CdIn2Te4 (I-42m) by r²SCAN+rVV10 => density ρ 5.76 g/cm^3, cohesive energy (E_coh) 2.85 eV atom⁻¹; vs experimental value: CdIn2Te4 (defect chalcopyrite, I-4): density = 5.9 g/cm³
monoclinic BaSrS₄ (C2/m) by hybrid DFT (HSE06) => calculated electronic band gap 2.78 eV
Li3Sc2Zr2S8 (P-3m1), anion: S by DFT (r2SCAN) => hydrolysis reaction energy ΔE for H₂S generation -1.37 eV per H₂O
hexagonal LaPO₄ (P6₂22) by DFT (PBEsol) => thermal pressure coefficient at room temperature (PBEsol) 1.04 MPa/K
Sr2GaTaO6 (I4/m) by DFT (r2SCAN) => density ρ 7.07 g/cm^3, formation energy with respect to competing phases -35 meV atom⁻¹, cohesive energy (E_coh) 6.19 eV atom⁻¹
tetragonal BaAu₂O₄ (I4₁/a) by DFT (PBE) => formation energy with respect to competing phases -217 meV atom⁻¹
monoclinic CdVF₄ (P2/c) by r²SCAN+U => calculated smallest direct band-gap energy E_g,dir 0.69 eV
tetragonal BaMgCl₄ (I4₁/a) by r²SCAN+rVV10 => ΔH_f -2.59 eV atom⁻¹
TlW2ReTe3 (P21/m), no spin by DFT (r2SCAN) => ΔH_f -0.10 eV atom⁻¹
hexagonal BaMn(CO₃)F₂ (P6₃/m) by r²SCAN+U => magnetic moment 0.00 μB per atom
cubic Ce₃PbB (Pm3̄m) by DFT (PBE) => ΔH_f -0.24 eV atom⁻¹
tetragonal Cd₄Ga₃Al₅S₁₆ (I4̄) by r²SCANh => ΔH_f -1.07 eV atom⁻¹
orthorhombic TaCo₃Ir (Cmmm), transition: Curie by PBE force theorem, mean field => T_C (MFA, magnetic force theorem) 939 K
BiGeTe3 (R-3) by r²SCAN+rVV10 => calculated smallest direct band-gap energy E_g,dir 0.63 eV
monoclinic LiMn₄CrO₈ (Cm) by r²SCAN+U => max. atomic moment 3.98 Bohr magnetons, μ_0M_s 0.71 T, energy of the lowest non-ferromagnetic order relative to the ferromagnetic state -8 meV per magnetic atom
orthorhombic LiMg₂InTe₄ (Cmc2₁) by r²SCAN+rVV10 => magnetic moment 0.00 μB per atom
tetragonal Ti₄Fe₄H (I4/mmm) by DFT (r2SCAN) => volume 12.3 Å³/atom
rhombohedral CaFe₂O₄ (R3m) by r²SCAN+U => volume 12.1 Å³/atom
GdReB2 (Pnma) by DFT (r2SCAN) => max. atomic moment 6.98 Bohr magnetons, μ_0M_s 1.59 T, magnitude of the spin polarization at the Fermi level 26 %, energy of the lowest non-ferromagnetic order relative to the ferromagnetic state 8 meV per magnetic atom
hexagonal Rb₅NaP₂ (P6̄m2) by LAK => density ρ 2.90 g/cm^3
pyrochlore Lu₂Ge₂O₇ by hybrid DFT (HSE06) => calculated smallest direct band-gap energy E_g,dir 5.49 eV, density ρ 8.52 g/cm^3, formation energy with respect to competing phases 6 meV atom⁻¹
K3Au(N3)2 (P-3m1), start: r²SCAN by GW (G0W0@r²SCAN) => calculated electronic band gap 4.53 eV
orthorhombic Y₃Mg₂CoSi₃ (Amm2) by DFT (r2SCAN) => bulk modulus 72 GPa
orthorhombic NaBiTc₂O₆ (Pmc2₁) by DFT (r2SCAN) => magnetic moment 0.00 μB per atom
hexagonal TiWC₂ (P6₃/mmc) by DFT (r2SCAN) => G-modulus 232.7 GPa, E-modulus 566 GPa
monoclinic Cu₅Sn₂Te₇ (C2) by DFT (PBE) => volume 28.9 Å³/atom
trigonal Mn₃Fe₂Se₆ (P3̄m1) by DFT (r2SCAN) => density ρ 5.13 g/cm^3, cohesive energy (E_coh) 3.76 eV atom⁻¹
hexagonal TlMo₃Te₃ (P6₃/m) by r²SCAN+rVV10 => ΔH_f -0.34 eV atom⁻¹
tetragonal Li₃Fe₂PdF₁₂ (I4₁md) by r²SCAN+U => volume 11.1 Å³/atom
trigonal GeP (P3m1) by r²SCAN+D4 => density ρ 3.88 g/cm^3, formation energy with respect to competing phases 116 meV atom⁻¹, DOS at the Fermi level 0.18 per eV per atom; vs experimental value: GeP (tetragonal high-pressure phase (distorted NaCl), quenched, I4mm): density = 4.9 g/cm³ (X-ray density)
monoclinic Cs₃SrBr₅ (C2/c), compare: mixture by PBEsol against the same mixture relaxed again => formation energy with respect to competing phases (PBEsol) -2 meV atom⁻¹
CoCl2 (Fm-3m) by r²SCAN+rVV10 => max. atomic moment 2.62 Bohr magnetons, μ_0M_s 0.00 T, energy of the lowest non-ferromagnetic order relative to the ferromagnetic state -9 meV per magnetic atom; vs experimental value: CoCl2 (rhombohedral, R-3m): ordered moment = 3.1 μB (for Co, neutron diffraction)